First-principles data

We ran RPBE on Ag transport along the (101̄2)/[12̄10] symmetric tilt grain boundary in hexagonal close-packed Ru (remark: the same calculation in r2SCAN missed its lab check) and found that its Ag–V pair migration energy along [12̄10] (Ru sites) is 2.43 eV and its Ag–V pair migration energy along [101̄1̄] (Ru sites) is 3.08 eV.